Compound; Space group; Theory; Result
YFe; P63/mmc; r2SCAN+rVV10; ΔE_f 0.15 eV/atom
Cu2FeCl6; P-1; r2SCAN+U+rVV10; ΔE_f -0.81 eV/atom
Cu3MnO6; P21/c; r2SCAN+U; ΔE_f -0.89 eV/atom
Zn7Mo6O24; P-1; r2SCAN+U; "zinc 3d occupation number per atom 9.9; normalized first moment of the occupied Zn 3d projected density of states about the VBM -6.45 eV; molybdenum 4d occupation number per atom 3.4; normalized first moment of the occupied Mo 4d projected density of states about the VBM -6.15 eV; oxygen 2p occupation number per atom 4.9; normalized first moment of the occupied O 2p projected density of states about the VBM -4.88 eV"